Simulation summary

Q: What does PET-OMAD-S (machine-learned potential) give for fluorite RuO₂ (at 3 GPa)?
A: The ΔH relative to the rutile-type structure is 177.6 meV atom⁻¹.

Q: What does r²SCAN give for tetragonal TaO₂ [I4₁/amd] (at 6 GPa) (remark: doubtful: it includes the strain energy of another functional's geometry)?
A: The ΔH relative to the rutile-type structure is 29.69 meV atom⁻¹.